Simulation summary

Formula & Symmetry & Theory & Result & lab value \\
\hline
ZnGa$_2$S$_4$ & C2/m & rVV10 & calculated density 3.759 g/cm3; average nearest-neighbor distance 2.312 Å; unit-cell parameter a 6.467 Å; b-axis lattice constant 3.734 Å; c 12.19 Å; β (conventional cell) 90.04 degrees & ZnGa2S4 (defect chalcopyrite, I-4): density 3.8 g/cm³ (structure uncertain) \\
RhRuAl2 & Fm-3m & r²SCAN & calculated density 8.128 g/cm3; average nearest-neighbor distance 2.577 Å; unit-cell parameter a 5.951 Å; mean bond length between the Ru site and its 8 nearest neighbours 2.577 Å & - \\
MgCr$_2$SnO$_6$ & R3 & r²SCAN & calculated density 5.468 g/cm3; average nearest-neighbor distance 1.989 Å; unit-cell parameter a 5.123 Å; c 13.75 Å; mean bond length between the Mg site and its 6 nearest neighbours 2.098 Å & - \\
VRu$_3$O$_8$ & Immm & r²SCAN & calculated density 6.492 g/cm3; average nearest-neighbor distance 1.897 Å; unit-cell parameter a 5.752 Å; b-axis lattice constant 6.538 Å; c 6.559 Å; mean bond length between the V site and its 6 nearest neighbours 1.904 Å & - \\